{"formula": "near-interface Si dangling bond with three N back-bonds at Si3N4 on both polar faces of Al0.25Ga0.75N", "case": "1.0 Å into the amorphous Si3N4 from interface 2, the N face, (000-1), of Al0.25Ga0.75N against Si3N4, total charge 0, reaction: Si-H + H′2 → Si-H′ + HH′", "xc": "r2SCAN+rVV10", "remark": "one path at one site in one model; not checked against measurements", "E_rel of the initial state (ref. charge-neutral passivated site alone and free H2) [eV]": 0.72, "relative energy of the transition structure (zero: neutral passivated defect alone + gaseous H2) [eV]": 2.45, "final-state energy minus the summed energies of the separate neutral passivated site and gas-phase H2 molecule [eV]": 0.01}